BaBi2Al2O7 in R32, -1.5% biaxial strain in the (0001) plane | r2SCAN | total energy per atom referenced to zero strain 3.585 meV atom⁻¹ | average in-plane stress (σ_xx + σ_yy)/2 (tensile > 0) -2.175 GPa
AlB2-type chromium diboride, (11-20)-plane biaxial strain: +0.75% | MACE-MPA-0 (machine-learned potential) | total energy per atom referenced to zero strain 1.441 meV atom⁻¹ | average in-plane stress (σ_xx + σ_yy)/2 (tensile > 0) 4.009 GPa
β-Si3N4 in P63/m, +1.12% shear strain between [0001] and [11-20] | PBEsol | total energy per atom referenced to zero strain 0.396 meV atom⁻¹ | tangential stress 1.082 GPa
tetragonal SrMg2Sn2 in I4/mmm, #139, uniaxial [110] strain of -1.2% | MACE-MPA-0 (machine-learned potential) | total energy per atom referenced to zero strain 0.657 meV atom⁻¹ | stress along the uniaxial loading direction (positive for tension) -0.636 GPa